Simulation summary

Compound; Symmetry; Case; Method; Remark; Result
MnAl3; P42/mnm; (100) surface, 6.2 Å film; HSE06; -; "D(E) averaged from about 0.2 eV below to about 0.2 eV above E_F 0.476 states/eV per atom; spin polarization near E_F -2.69 %; largest on-site spin moment 4.229 μB"
V7Co(100); I4/mmm; slab thickness = 10.3 Å; HSE12s; -; D(E) averaged from about 0.2 eV below to about 0.2 eV above E_F 0.709 states/eV per atom
Pt2NiCu3(001); I4_1/amd; slab thickness = 16.5 Å; HSE06; -; D(E) averaged from about 0.2 eV below to about 0.2 eV above E_F 0.431 states/eV per atom
SrIr2Si2(100); I4/mmm; slab thickness = 16.4 Å; HSE12; -; D(E) averaged from about 0.2 eV below to about 0.2 eV above E_F 0.307 states/eV per atom
NiCuTe; -; (001) slab, ca. 12 Å thick, in the ordered crystal's own setting, outermost Cu sites occupied by Fe; LDA; -; "D(E) averaged from about 0.2 eV below to about 0.2 eV above E_F 0.804 states/eV per atom; spin polarization near E_F -36.95 %; largest on-site spin moment 2.869 μB"
Mn2CoSn(110); F-43m; slab thickness = 6.3 Å; optPBE-vdW; doubtful: the cells may be in different spin or electronic states, so their differences needn't come from the stated change; "D(E) averaged from about 0.2 eV below to about 0.2 eV above E_F 0.948 states/eV per atom; spin polarization near E_F -22.30 %; largest on-site spin moment 3.493 μB"
EuCd2Sb2(0001); P-3m1; slab thickness = 14.9 Å; PBEsol+SOC; doubtful; D(E) averaged from about 0.2 eV below to about 0.2 eV above E_F 0.847 states/eV per atom
In3Ga4Ge2(10-10); P-62m; slab thickness = 6.3 Å; r²SCAN; -; D(E) averaged from about 0.2 eV below to about 0.2 eV above E_F 0.311 states/eV per atom
Sc2BiTe(11-20); R-3m; slab thickness = 6.2 Å; LDA; -; D(E) averaged from about 0.2 eV below to about 0.2 eV above E_F 0.611 states/eV per atom
Ru; R-3m; (0001) surface, 10.7 Å film; r²SCAN; -; D(E) averaged from about 0.2 eV below to about 0.2 eV above E_F 1.039 states/eV per atom
La2NiAl4Ge2(101); I4/mmm; slab thickness = 12.4 Å; PBEsol; -; D(E) averaged from about 0.2 eV below to about 0.2 eV above E_F 0.431 states/eV per atom
LaY4Se5(11-20); R-3m; slab thickness = 8.1 Å; HSE06; -; D(E) averaged from about 0.2 eV below to about 0.2 eV above E_F 0.442 states/eV per atom
RuSn4(110); Ccce; slab thickness = 10.9 Å; PBEsol; -; D(E) averaged from about 0.2 eV below to about 0.2 eV above E_F 0.552 states/eV per atom
TaNb2Si2; P4/mbm; -; LDA; -; D(E) averaged from about 0.2 eV below to about 0.2 eV above E_F 0.622 states/eV per atom
LiReO3; R3c; -; PBEsol; -; D(E) averaged from about 0.2 eV below to about 0.2 eV above E_F 0.470 states/eV per atom
MgScNi(110); P4/mmm; slab thickness = 6.7 Å; PBEsol; -; D(E) averaged from about 0.2 eV below to about 0.2 eV above E_F 0.700 states/eV per atom
CrIr3; Pm-3m; -; rMS-RPBEl; -; "D(E) averaged from about 0.2 eV below to about 0.2 eV above E_F 0.697 states/eV per atom; Fermi-surface average of v_F 5.700 10⁵ m/s; spin polarization near E_F 38.90 %; largest on-site spin moment 2.121 μB"
HfTaGe(001); P4/nmm; slab thickness = 22.2 Å; optB86b-vdW; -; D(E) averaged from about 0.2 eV below to about 0.2 eV above E_F 0.784 states/eV per atom
ErPt; Pnma; (010) surface, 4.4 Å film; PBEsol; -; "D(E) averaged from about 0.2 eV below to about 0.2 eV above E_F 3.918 states/eV per atom; spin polarization near E_F -87.90 %; largest on-site spin moment 2.536 μB"
Mg7In2; P-31m; (11-20) surface, 5.5 Å film; MS0; doubtful: the cells may differ in a second way, such as a distortion that only some of them made, so their differences needn't come from the stated change; D(E) averaged from about 0.2 eV below to about 0.2 eV above E_F 0.381 states/eV per atom
SnMoS3Se; C2/m; isolated sheet, 2-layer; LDA (VWN); -; D(E) averaged from about 0.2 eV below to about 0.2 eV above E_F 0.436 states/eV per atom
ScZrRuGa(110); P4mm; slab thickness = 6.9 Å; r²SCAN; -; D(E) averaged from about 0.2 eV below to about 0.2 eV above E_F 0.805 states/eV per atom
TiRuCoGe; F-43m; -; r²SCAN; -; "D(E) averaged from about 0.2 eV below to about 0.2 eV above E_F 0.356 states/eV per atom; Fermi-surface average of v_F 3.448 10⁵ m/s; spin polarization near E_F 98.34 %; largest on-site spin moment 1.104 μB"
VRuNiGa; I-4m2; (100) surface, 3.8 Å film; PBEsol; -; D(E) averaged from about 0.2 eV below to about 0.2 eV above E_F 0.812 states/eV per atom
Ta5Pd; Cmmm; -; PBEsol; -; D(E) averaged from about 0.2 eV below to about 0.2 eV above E_F 0.859 states/eV per atom
Pd3Te2; Cmcm; -; LDA; -; D(E) averaged from about 0.2 eV below to about 0.2 eV above E_F 0.604 states/eV per atom
LaRh2P2; P4/nmm; (100) surface, 6.2 Å film; PBEsol; -; D(E) averaged from about 0.2 eV below to about 0.2 eV above E_F 0.575 states/eV per atom
Fe2Co2PtNi(11-20); P-3m1; slab thickness = 8.1 Å; LDA; -; "D(E) averaged from about 0.2 eV below to about 0.2 eV above E_F 1.040 states/eV per atom; spin polarization near E_F -60.42 %; largest on-site spin moment 2.957 μB"
PdSeS; P3m1; isolated sheet, 2-layer; r2SCAN+D3(BJ); -; D(E) averaged from about 0.2 eV below to about 0.2 eV above E_F 0.298 states/eV per atom
Ti4CrGa3(100); I4/mmm; slab thickness = 10.7 Å; SOGGA; -; D(E) averaged from about 0.2 eV below to about 0.2 eV above E_F 0.841 states/eV per atom
CaZn2AlSi; I-4m2; (100) surface, 6.0 Å film; rev-vdW-DF2; -; D(E) averaged from about 0.2 eV below to about 0.2 eV above E_F 0.457 states/eV per atom
Nb5GaSn2; C2/c; (001) surface, 11.5 Å film; PBEsol; -; D(E) averaged from about 0.2 eV below to about 0.2 eV above E_F 0.743 states/eV per atom